* Ta14S29 (P1): r2SCAN+rVV10 cell volume per atom 21 Å3/atom
* Sr2CaO3 (Fddd, no. 70): r2SCAN+rVV10 cell volume per atom 16 Å3/atom
* CuGeAsSe (R3m, no. 160): hybrid DFT (HSE06) theoretical energy gap 0.0 eV
* TlAl7Cr7SnSb8O48 (C2, no. 5): r2SCAN+U K0 226 GPa